According to GGA-PBEsol, the Al$_\text{Ga}$ (q = 0) defect (next to 3 As and 1 P) in Al$_3$As$_2$Ga$_2$P$_3$ (#8) (30-atom cell) has a mean outward displacement of first-shell atoms from the defect site of 0.004 angstrom and a largest displacement magnitude among host-lattice atoms of 0.011 angstrom.